{"compound": "Ba2Pd12P7", "space_group": "P-3", "method": "r²SCAN", "shortest Pd–P bond length [Å]": 2.35, "shortest Ba–P bond length [Å]": 3.22}
{"compound": "Y8GeSi3Te4", "space_group": "R-3m", "method": "r2SCAN+rVV10", "shortest Y–Ge bond length [Å]": 2.89, "shortest Y–Si bond length [Å]": 2.89, "shortest Y–Te bond length [Å]": 3.14}
{"compound": "Sc8C3O", "space_group": "R-3m", "method": "r²SCAN", "shortest Sc–C bond length [Å]": 2.26, "shortest Sc–O bond length [Å]": 2.28}
{"compound": "Cd2OS", "space_group": "Pnma", "method": "r²SCAN", "shortest Cd–O bond length [Å]": 2.14, "shortest Cd–S bond length [Å]": 2.55}